Simulation summary

crystal  system  method  remark  net Rh atom uptake per ALD cycle at 100 °C [atoms/nm²]
thermal ALD of Rh on Rh(111) from Rh(C2H4)2(acac), then chd  doses: 10 Pa for 2 s then 100 Pa for 10 s, with 5 s purges, acac: acetylacetonate, chd: 1,3-cyclohexadiene  a mean-field microkinetic model on r2SCAN+rVV10//rev-vdW-DF2 (worse than guessing on published processes)  this model missed its lab check; the model has no sink for the precursor's carbon, so any that stays limits growth; the slab's lower magnetic state isn't used; no growth of Rh, with solid C favoured; that may be false, as this functional puts deposition too far uphill; not yet steady  0.0096